crystal & system & theory & remark & result \\
\hline
amorphous In-Ga-O with In:Ga = 3:1 & O atom (bonded to 2 In and 1 Ga at 1.85 to 2.14 Å), non-defective cell, melt-quench realization 5 & LAK on r2SCAN geometries & such values missed their lab check; a learned potential made the glass & quadrupole coupling C_Q of ¹⁷O 5.30 MHz \\
amorphous Ga-Zn-O with Ga:Zn = 1:1 & O atom (bonded to 1 Ga and 2 Zn; 3.42 Å from the defect) at an O vacancy holding two H (charge +2; as one H on metal and a hydroxyl; the missing O was bonded to 2 Ga and 1 Zn; nearest metals Zn at 1.7 Å, Ga at 1.8 Å, Ga at 3.0 Å, Ga at 3.1 Å and Ga at 3.6 Å) & r2SCAN meta-GGA & such values missed their lab check; a learned potential made the glass; includes a lasting rearrangement of the glass & quadrupole coupling C_Q of ¹⁷O 4.37 MHz; field-gradient asymmetry η 0.51 \\
amorphous In-Zn-O with In:Zn = 1:2 & O atom (bonded to 1 In and 3 Zn; 2.88 Å from the defect) at an O vacancy holding one H (charge +1; as H on metal; the missing O was bonded to 1 In and 3 Zn; nearest metals Zn at 1.9 Å, Zn at 1.9 Å, In at 2.4 Å, Zn at 2.8 Å and In at 3.0 Å) & LAK on r2SCAN geometries & such values missed their lab check; a learned potential made the glass; includes a lasting rearrangement of the glass & quadrupole coupling C_Q of ¹⁷O -0.68 MHz \\
a-In–Ga–Zn–O with cation ratio In:Ga:Zn = 2:3:1 & O atom (bonded to 1 In, 1 Ga and 1 Zn at 1.86 to 2.11 Å), non-defective cell, melt-quench realization 7 & LAK on r2SCAN geometries & such values missed their lab check; a learned potential made the glass & quadrupole coupling C_Q of ¹⁷O 4.95 MHz \\
a-In–Ga–Zn–O with cation ratio In:Ga:Zn = 3:2:1 & O atom (bonded to 1 In and 2 Ga at 1.89 to 2.14 Å), non-defective cell, melt-quench realization 3 & r2SCAN with semicore states & such values missed their lab check; a learned potential made the glass & quadrupole coupling C_Q of ¹⁷O 4.28 MHz \\
amorphous Ga-Zn-O with Ga:Zn = 1:5 & O atom (bonded to 1 Ga and 2 Zn; 3.14 Å from the defect) at an O vacancy holding one H (charge +1; as H on metal; the missing O was bonded to 1 Ga and 3 Zn; nearest metals Ga at 1.8 Å, Zn at 2.1 Å, Zn at 2.6 Å, Zn at 2.8 Å and Ga at 3.2 Å) & HSE06 on r2SCAN geometries & such values missed their lab check; a learned potential made the glass & quadrupole coupling C_Q of ¹⁷O 3.69 MHz \\
a-In–Ga–Zn–O with cation ratio In:Ga:Zn = 5:1:6 & O atom (bonded to 3 In at 2.03 to 2.22 Å), non-defective cell, melt-quench realization 5 & LAK on r2SCAN geometries & such values missed their lab check; a learned potential made the glass & quadrupole coupling C_Q of ¹⁷O 4.29 MHz \\
amorphous In-Zn-O with In:Zn = 1:1 & O atom (bonded to 2 In and 2 Zn; 3.16 Å from the defect) at an O vacancy (charge +2; the missing O was bonded to 2 In and 2 Zn; nearest metals In at 2.2 Å, Zn at 2.3 Å, Zn at 2.5 Å, In at 2.7 Å and Zn at 2.9 Å) & HSE06 on r2SCAN geometries & such values missed their lab check; a learned potential made the glass; includes a lasting rearrangement of the glass & quadrupole coupling C_Q of ¹⁷O -2.37 MHz \\